Ba₈Pd₃Cu in R3̄m, No. 166, In(Pd), substitution level 1/6; GGA-PBEsol; energy of substitution: 1.3 eV
YAgPd₆O₈ in Pm3̄, No. 200, N(O), substitution level 1/16; PBE0; calculated largest eigenvalue gap in the neighborhood of the Fermi level: 1.233 eV; calculated ε(lowest unoccupied) − ε(highest occupied): 1.233 eV; maximum spin magnetic moment on a single atom: 0.541 μB
CaTi₂WO₈(100) surface in C2/m, No. 12, 10.5-Å-thick slab; GGA-PBEsol; calculated band gap: 1.7 eV
Tl₂AlGaSe₄ in I4̄2m, No. 121; MS0 (remark: doubtful: the cell and its end members may not have kept one structure); mixing enthalpy with respect to I4/mcm TlGaSe₂ and I4/mcm TlAlSe₂: 0.113 meV per atom
Ca₆La₃AlGa₂N₃ in C2/m, No. 12; SG4 (remark: doubtful: it includes the strain energy of another functional's geometry); heat of formation: -0.7 eV per atom
Hf2VIn in P4/mmm, Ti substituting for V, 1 in 8; r2SCAN meta-GGA; unit-cell edge length a: 3.402 angstrom; lattice constant c: 6.845 angstrom; doped-site bond distance d_avg, averaged over the 8 nearest neighbours: 2.903 angstrom; relative change in volume per atom: 0.670 %
Ta₂PtAl₃(101̄0) surface in P6₃/mmc, No. 194, 4.5-Å-thick slab; GGA-PBEsol; work function φ: 4.3 eV
PtS₂(001) surface in Fd3̄m, No. 227, 5.0-Å-thick slab; GGA-PBEsol; work function φ: 5.6 eV
Mg₃Cd₃S₄Te₂ in P3m1, No. 156, As(Te) (next to 3 Cd and 1 Mg), substitution level 1/8; GGA-PBEsol; energy of substitution: 1.0 eV
CaRh₂Si₂(100) surface in I4/mmm, No. 139, 4.0-Å-thick slab; SevenNet-0 (machine-learned potential); surface energy γ: 1.4 J/m2
AcSbOSe₂ in P4/nmm, No. 129, 2D sheet, 1L nanosheet; r2SCAN+rVV10; heat of formation: -1.8 eV per atom
ZrCuGe in P4/nmm, No. 129; r2SCAN meta-GGA; unit-cell edge length a: 3.813 angstrom; lattice constant c: 6.717 angstrom; ρ: 7.735 g/cm³; average nearest-neighbor distance ⟨dNN⟩: 2.591 angstrom; closest atom–atom distance: 2.492 angstrom
Mn2Ni5Ge in Pbam, Zn substituting for Ni (site 3 of 3), 1 in 20; DFT-LDA; electronic density of states near the Fermi level (within about 0.4 eV): 0.708 states/eV per atom; spin polarization ratio near the Fermi energy: -22.95 %; cell spin magnetic moment: 36.97 μB; maximum spin magnetic moment on a single atom: 3.266 μB
2H-TaSe₂ in P6₃/mmc, No. 194, Te(Ta), substitution level 1/8; r2SCAN meta-GGA (remark: doubtful: the cells may differ in a second way, such as a distortion that only some of them made, so their differences needn't come from the stated change); electronic density of states near the Fermi level (within about 0.4 eV): 0.504 states/eV per atom
SrGaSiH(112̄0) surface in P3m1, No. 156, 4.2-Å-thick slab; TASK; calculated band gap: 1.1 eV
Ti3MoIr in Cmcm, (001) surface, 8.8 Å film; GGA-PBEsol; surface energy γ: 2.4 J/m2
Ta₃V₂CN₄ in P6̄m2, No. 187, Ti(Ta) (site 1 of 2), substitution level 1/12; r2SCAN+D3(BJ); electronic density of states near the Fermi level (within about 0.4 eV): 0.436 states/eV per atom
Sc4BiTe3 in I4/mmm; GGA-PBEsol; atomic volume: 25 Å³/atom
Ti₂Rh(001) surface in I4/mmm, No. 139, 4.8-Å-thick slab; HSEsol; work function φ: 3.8 eV
Sn₃Ge₄ in C2/m, No. 12; MACE-MPA-0 (machine-learned potential); bulk modulus B0: 48 GPa
ZrTiMoPd in F4̄3m, No. 216; r2SCAN meta-GGA; unit-cell edge length a: 6.463 angstrom; ρ: 8.401 g/cm³; average nearest-neighbor distance ⟨dNN⟩: 2.799 angstrom; closest atom–atom distance: 2.799 angstrom
LiInSe₂ in I4₁/amd, No. 141; MACE-MPA-0 (machine-learned potential); isotropic shear modulus μ (Hill approximation): 20.72 GPa; VRH Young's modulus: 51.82 GPa; elastic tensor component C11: 78.62 GPa; elastic tensor component C12: 25.33 GPa; elastic tensor component C13: 18.85 GPa; elastic tensor component C33: 43.30 GPa
MnRhNiGa in F4̄3m, No. 216; r2SCAN+rVV10; magnetic moment: 1.2 μB per atom
GaAlSeS in P3m1, No. 156, 2D sheet, 1L nanosheet; r2SCAN+D3(BJ); harmonic average of the effective mass of holes over crystal directions: 0.279 m0
Ta₄Nb₂C₅ in C2/m, No. 12, Cl(C) (site 3 of 3), 20% Cl-doped; MS0; electronic density of states near the Fermi level (within about 0.4 eV): 0.412 states/eV per atom
Au₃Ag(100) surface in I4/mmm, No. 139, 8.1-Å-thick slab; r2SCAN meta-GGA; average nearest-neighbor distance ⟨dNN⟩: 2.861 angstrom; height difference between the highest and lowest nuclei in the film: 6.173 angstrom; closest atom–atom distance: 2.850 angstrom
AlB2-type MgB2 in P6/mmm, Mo substituting for Mg, 1 in 8; DFT-LDA (remark: doubtful: it includes the strain energy of another functional's geometry); energy of substitution: -0.9 eV
SnGe₂(110) surface in Imma, No. 74, 11.9 Å layer with hydrogen surface passivation; HSE06 hybrid DFT; calculated band gap: 1.3 eV
PdSnS in Pca2₁, No. 29; SCAN+rVV10; electron effective mass m*: 0.68 m0
Nb₈Sn(110) surface in I4/mmm, No. 139, 13.9-Å-thick slab; GGA-PBEsol; work function φ: 4.7 eV
Cs₂AsBr₅ in I4mm, No. 107, v(Br)[0] (site 2 of 2), 32-atom host supercell; GW (G0W0@r2SCAN); calculated largest eigenvalue gap in the neighborhood of the Fermi level: 3.292 eV; calculated ε(lowest unoccupied) − ε(highest occupied): 3.292 eV
CrFePt6 in P4/mmm, Ru substituting for Fe, 1 in 4; r2SCAN meta-GGA; electronic density of states near the Fermi level (within about 0.4 eV): 0.969 states/eV per atom; spin polarization ratio near the Fermi energy: 28.29 %; cell spin magnetic moment: 32.07 μB; maximum spin magnetic moment on a single atom: 3.550 μB